DFT results

formula & functional & length of the breaking Zr-C bond in the transition state [Å] & absolute value of the transition-state imaginary frequency, frozen slab [cm⁻¹] & net Bader charge on the adsorbate in the activated complex [e] & ZPVE correction to the forward barrier height [eV] \\
\hline
reaction Zr(C2H4)CpCl2* → ZrCpCl2* + C2H4* on Al-terminated D023-ZrAl3(110) & rev-vdW-DF2 & 3.28 & 60 & -1.74 & 0.00 \\